Crystal & Space group & System & Method & Remark & Result \\
\hline
Mo(110) with an adsorbed PhEt layer & - & 1.75 nm² cell, PhEt: ethylbenzene & optB88-vdW//rev-vdW-DF2 & not checked against measurements & mean adsorption energy per adsorbate at 0.6 per nm² (negative values mean binding) -2.56 eV; mean adsorption energy per adsorbate at 1.1 per nm² (negative values mean binding) -2.53 eV; mean adsorption energy per adsorbate at 1.7 per nm² (negative values mean binding) -2.48 eV; mean adsorption energy per adsorbate at 2.3 per nm² (negative values mean binding) -2.36 eV \\
CCCCC dissociation into CCC and C2 on the Si-terminated (011) surface of PtSi (lattice axes b < a < c) & - & - & r2SCAN+rVV10//rev-vdW-DF2 & not checked against measurements; the surface itself rearranges & reaction energy with each species adsorbed separately 1.41 eV \\
aqueous cleavage of the Si-N bond of SiCl(OH)2-NHSiH3 (a cluster model of nitride with leftover Cl) by water (helped by H3PO4) & - & plus 3 explicit H2O, etchant conc. 1 M, proceeding associatively & ωB97M-V/C-PCM//B3LYP-D4 & this method missed its lab check; ωB97M-V's Si-N barriers are far below those from measured etch rates & activation free energy at 25 °C (largest rise from the reactants or any earlier minimum) 48.5 kJ mol⁻¹; log₁₀(k_TST/s⁻¹) per bond (25 °C, [etchant] = 1 M) 4.3 \\
amorphous In-Ga-Zn oxide (In:Ga:Zn = 2:1:1) & - & O atom (bonded to 3 In and 1 Zn; to 2 In and 1 Zn without the defect; 3.61 Å from the defect) at interstitial H (charge -1; as a hydroxyl; nearest metals Ga at 2.4 Å, In at 2.7 Å, In at 2.7 Å, In at 2.8 Å and In at 2.8 Å) & DFT (r2SCAN) & not checked against measurements; a learned potential made the glass; metals trap two of the electrons, and in HSE06 such forms are almost never as stable as charge +1; without the cell's charged background, about 0.2 eV higher per unit of positive charge; with the core hole its sign may differ & initial-state contribution to the O 1s binding energy shift from the average over O atoms in the defect-free film -0.31 eV; initial-state ΔBE(O 1s) vs. the same atom without the defect -0.09 eV \\
germanium & - & defect pair of the O interstitial and the F interstitial (Oᵢ–Fᵢ), at the measured lattice, charge -1, atom: Ge with 1 O at 1.79 Å, 1 F at 2.13 Å and 3 Ge at 2.42 to 2.48 Å, 1.8 Å from the defect & PBEsol ΔSCF on r2SCAN geometries & such values missed their lab check; one k-point can split like atoms by about 0.3 eV; it made Ge-O's shifts about four times too small & EB(Ge 2p) − EB(Ge 2p, perfect crystal) -0.08 eV \\
the reaction AlH(CH3)2* → AlH(CH3)* + CH3* on Al-terminated θ-CuAl2(001) precovered with 2.2 acac per nm² & - & 1.83 nm² cell, acac: acetylacetonate & optB88-vdW//rev-vdW-DF2 & this method puts whole depositions too far uphill; the surface itself rearranges; the layer rearranges into a lower form than its reference; the layer rearranges into a higher form than its reference, and a lower one may exist; the layer has a lower arrangement that the search missed & reaction energy with each species adsorbed separately -0.52 eV \\
elemental silicon & - & W interstitial (Wᵢ), total spin moment of 1 μB in the +1 charge state and 0 μB in the 0 charge state & HISS & such values missed their lab check & vertical emission energy for recombination of a conduction band electron with the defect in charge state +1 0.74 eV; vertical excitation energy from the defect level to the CBM, initial charge state 0 0.94 eV; vertical PL energy, valence band hole captured by the defect at q = 0 0.48 eV; E_opt (vertical), hole photoionization to the valence band from charge +1 0.68 eV \\
zirconium tin boride Zr₅Sn₃B & P6₃/mcm & geometry optimized at the r²SCAN level & DFT (r2SCAN) & - & ρ₀λ product along a (constant mean free path approximation) 46.1 ×10⁻¹⁶ Ω m²; resistivity–mean free path product for transport along c, constant-λ approximation 12.1 ×10⁻¹⁶ Ω m²; constant-mean-free-path ρλ (harmonic mean over the three principal axes) 23.8 ×10⁻¹⁶ Ω m² \\